Calculated properties

compound  space group  theory  result
LaFeNi  Imma  r²SCAN+SOC  orbital moment μ_L of La with magnetisation parallel to [023] 0.002 Bohr magnetons; orbital moment μ_L of Ni with magnetisation parallel to [023] 0.035 Bohr magnetons; orbital moment μ_L of Fe with magnetisation parallel to [023] 0.050 Bohr magnetons; La orbital moment for magnetization along [0 1 −0.36] -0.007 Bohr magnetons; Ni orbital moment for magnetization along [0 1 −0.36] 0.039 Bohr magnetons; Fe orbital moment for magnetization along [0 1 −0.36] 0.051 Bohr magnetons
V₂RuRh  C2/m  r²SCAN+SOC  V orbital moment for magnetization along [0.36 0 1] -0.004 Bohr magnetons; Ru orbital moment for magnetization along [0.36 0 1] 0.004 Bohr magnetons; Rh orbital moment for magnetization along [0.36 0 1] 0.005 Bohr magnetons; V orbital moment for magnetization along [−0.77 0 1] -0.001 Bohr magnetons; Ru orbital moment for magnetization along [−0.77 0 1] 0.000 Bohr magnetons; Rh orbital moment for magnetization along [−0.77 0 1] -0.001 Bohr magnetons
VCrB  Cmcm  r²SCAN+SOC  orbital moment μ_L of Cr for b-axis magnetisation -0.008 Bohr magnetons; orbital magnetic moment of chromium with spins along c -0.009 Bohr magnetons
Tl₂InVF₆  P1̄  r²SCAN+SOC  V orbital moment for magnetization along [0.32 −0.45 1] -0.041 Bohr magnetons; V orbital moment for magnetization along [−0.75 1 0.24] -0.038 Bohr magnetons
Fe₂Ni₉Rh  P4/mmm  r²SCAN+SOC  orbital magnetic moment of iron with spins along c 0.052 Bohr magnetons; orbital magnetic moment of rhodium with spins along c 0.084 Bohr magnetons; orbital moment of Fe for a-axis magnetisation 0.055 Bohr magnetons; orbital moment of Rh for a-axis magnetisation 0.098 Bohr magnetons
Y₂ZrCo₂  P4/mbm  r²SCAN+SOC  orbital magnetic moment of zirconium with spins along c -0.020 Bohr magnetons; orbital moment of Zr for a-axis magnetisation -0.017 Bohr magnetons
FeNi₅As  P4/mmm  r²SCAN+SOC  orbital magnetic moment of iron with spins along c 0.054 Bohr magnetons; orbital moment of Fe for a-axis magnetisation 0.051 Bohr magnetons
HfCo₂RuB  P4/mmm  r²SCAN+SOC  orbital magnetic moment of cobalt with spins along c 0.018 Bohr magnetons; orbital magnetic moment of boron with spins along c -0.003 Bohr magnetons; orbital moment of B for a-axis magnetisation 0.001 Bohr magnetons
CoRhPt₂  P4mm  r²SCAN+SOC  orbital magnetic moment of cobalt with spins along c 0.073 Bohr magnetons; orbital magnetic moment of rhodium with spins along c 0.057 Bohr magnetons; orbital moment of Co for a-axis magnetisation 0.074 Bohr magnetons; orbital moment of Rh for a-axis magnetisation 0.058 Bohr magnetons
Cr2Zn9Ga3  P-3m1  r²SCAN+SOC  orbital magnetic moment of chromium with spins along c -0.026 Bohr magnetons; orbital moment of Cr for a-axis magnetisation -0.017 Bohr magnetons
Mn₆FeIr  P4/mmm  r²SCAN+SOC  orbital moment μ_L of Fe with magnetisation parallel to [110] 0.038 Bohr magnetons; orbital moment μ_L of Ir with magnetisation parallel to [110] 0.023 Bohr magnetons; orbital moment μ_L of Fe with magnetisation parallel to [1 1̄ 0] 0.050 Bohr magnetons; orbital moment μ_L of Ir with magnetisation parallel to [1 1̄ 0] 0.028 Bohr magnetons
Cu₂FeIrO₄  P3̄m1  r²SCAN+SOC  Fe orbital moment for magnetization along [0.09 0.18 1] 0.026 Bohr magnetons; Fe orbital moment for magnetization along [0.50 1 −0.01] 0.019 Bohr magnetons
SrMnO₃  C2/c  r²SCAN+SOC  orbital moment μ_L of Mn for b-axis magnetisation -0.011 Bohr magnetons; Mn orbital moment for magnetization along [1 0 0.14] -0.011 Bohr magnetons
BiCrS₂  R3̄m  r²SCAN+SOC  orbital magnetic moment of chromium with spins along c -0.019 Bohr magnetons
Ti₂MnRh₃  Cmmm  r²SCAN+SOC  orbital magnetic moment of manganese with spins along c 0.015 Bohr magnetons; orbital moment μ_L of Ti for b-axis magnetisation -0.008 Bohr magnetons; orbital moment μ_L of Mn for b-axis magnetisation 0.014 Bohr magnetons
Mo₂CrSi  P4₂/mmc  r²SCAN+SOC  orbital magnetic moment of chromium with spins along c 0.002 Bohr magnetons; orbital moment of Cr for a-axis magnetisation -0.001 Bohr magnetons
Fe₂Ni  Immm  r²SCAN+SOC  orbital moment of Fe for a-axis magnetisation 0.047 Bohr magnetons; orbital moment μ_L of Fe for b-axis magnetisation 0.048 Bohr magnetons
NbFe₂B  Cmcm  r²SCAN+SOC  orbital moment of Fe for a-axis magnetisation 0.048 Bohr magnetons; orbital moment of B for a-axis magnetisation -0.003 Bohr magnetons; orbital magnetic moment of iron with spins along c 0.047 Bohr magnetons; orbital magnetic moment of boron with spins along c -0.001 Bohr magnetons
AgAlCr4S8  F-43m  r²SCAN+SOC  orbital magnetic moment of chromium with spins along c -0.017 Bohr magnetons; orbital moment of Cr for a-axis magnetisation -0.016 Bohr magnetons
NiMn2N2  I4/mmm  r²SCAN+SOC  orbital magnetic moment of manganese with spins along c -0.008 Bohr magnetons; orbital moment μ_L of Mn with magnetisation parallel to [110] -0.002 Bohr magnetons
FeVMoO7  P-1  r²SCAN+SOC  Fe orbital moment for magnetization along [1 −0.24 0.24] 0.013 Bohr magnetons; Fe orbital moment for magnetization along [−0.44 0.08 1] 0.012 Bohr magnetons
CoNi2PtN  P4/mmm  r²SCAN+SOC  orbital moment μ_L of Pt with magnetisation parallel to [110] 0.120 Bohr magnetons; orbital moment μ_L of N with magnetisation parallel to [110] 0.005 Bohr magnetons
LaCrAsO  P4/nmm  r²SCAN+SOC  orbital moment of Cr for a-axis magnetisation -0.010 Bohr magnetons
Ca₂Fe₂Co₃C₄  Fmmm  r²SCAN+SOC  orbital magnetic moment of iron with spins along c 0.006 Bohr magnetons